TiVO4 (space group Pc)
functional: GGA-PBEsol
V/N: 10.1 Å3/atom

MgK2SiO4 (space group F-43m)
functional: HSE06@PBE
calculated direct band gap: 4.418 eV